Y4InN5 in P3m1 / r²SCAN / highest magnetic moment on any atom: 0.24 μB / net magnetization: 0.01 T / Fermi-level spin polarization magnitude: 61 % / energy change from FM to the most stable non-FM ordering: 5 meV per magnetic atom
Ni7B in R-3 / r²SCAN / highest magnetic moment on any atom: 0.76 μB / net magnetization: 0.37 T / Fermi-level spin polarization magnitude: 67 %
Fe3NiPd4Al8 in Pm-3m / r2SCAN+rVV10 / highest magnetic moment on any atom: 1.87 μB / net magnetization: 0.07 T / Fermi-level spin polarization magnitude: 12 % / energy change from FM to the most stable non-FM ordering: -71 meV per magnetic atom
Zn3NiTe5 in Pbam / r2SCAN+rVV10 (remark: the magnetic order is undecided) / highest magnetic moment on any atom: 0.55 μB / net magnetization: 0.02 T / Fermi-level spin polarization magnitude: 34 % / energy change from FM to the most stable non-FM ordering: 0.0 meV per magnetic atom
Ba2PaVO6 in Fm-3m / HSE06 / highest magnetic moment on any atom: 1.54 μB / energy change from FM to the most stable non-FM ordering: -4 meV per magnetic atom
CaMnO(SeO3) in P21/c / r2SCAN+U / highest magnetic moment on any atom: 4.01 μB / net magnetization: 0.00 T / energy change from FM to the most stable non-FM ordering: -62 meV per magnetic atom
Fe4Ge3O12 in P1 / r2SCAN+U / highest magnetic moment on any atom: 3.87 μB / net magnetization: 0.00 T / energy change from FM to the most stable non-FM ordering: -140 meV per magnetic atom
CuMgMnPtSe4 in P-3m1 / r2SCAN+rVV10 (remark: the magnetic order is undecided) / highest magnetic moment on any atom: 4.40 μB / net magnetization: 0.07 T / Fermi-level spin polarization magnitude: 15 % / energy change from FM to the most stable non-FM ordering: -125 meV per magnetic atom
MgNi3Pd4 in P4/mmm / PBEsol (remark: the magnetic order is undecided) / highest magnetic moment on any atom: 0.71 μB / net magnetization: 0.25 T / Fermi-level spin polarization magnitude: 42 % / energy change from FM to the most stable non-FM ordering: 0.0 meV per magnetic atom
SrV2O4Se2 in P4mm / r²SCAN / highest magnetic moment on any atom: 0.83 μB / net magnetization: 0.00 T / Fermi-level spin polarization magnitude: 0.00 % / energy change from FM to the most stable non-FM ordering: -143 meV per magnetic atom
CuRu2OI6 in P2/m / r2SCAN+rVV10 (remark: the magnetic order is undecided) / highest magnetic moment on any atom: 0.59 μB / net magnetization: 0.03 T / Fermi-level spin polarization magnitude: 46 %
MoMnSb2 in Pnnm / r2SCAN+rVV10 / highest magnetic moment on any atom: 3.87 μB / net magnetization: 0.00 T / Fermi-level spin polarization magnitude: 0.00 % / energy change from FM to the most stable non-FM ordering: -203 meV per magnetic atom